Crystal	Space group	Case	Theory	Result
Hg4SSeTe2	P3m1	+2.4% uniaxial strain along [0001]	DFT (PBE)	volume 33.2 Å³/atom
VTa₂Sc	Pmm2, No. 25	-	DFT (PBEsol)	density of states within about 0.2 eV of the Fermi level 1.144 states/eV per atom; mean Fermi velocity 2.995 10⁵ m/s